{"compound": "HFeO₂", "space_group": "P1̄", "system": "at 4 GPa", "method": "LDA", "hole effective mass (harmonic mean over directions) [m₀]": 1.327, "maximum atom-resolved spin moment [μ_B]": 3.808, "observed": "HFeO2 (α (goethite), Pnma) at ambient pressure: ordered moment 4 μB (for Fe)"}
{"compound": "Pd", "method": "GGA-PBEsol", "density of states within about 0.2 eV of the Fermi energy [states/eV per atom]": 2.136, "average band velocity magnitude at E_F [10⁵ m/s]": 2.930, "Hill shear modulus [GPa]": 52.75, "Hill-averaged Young's modulus [GPa]": 145.9, "c44 [GPa]": 77.40, "aggregate shear-wave velocity V_S [km/s]": 2.087, "observed": "shear modulus 48 GPa (fcc, 293 K), Young's modulus 123 GPa (polycrystal, 293 K), C44 71.2 GPa (fcc, 0 K), transverse speed of sound 1900 m/s, or 1.9 km/s (fcc)"}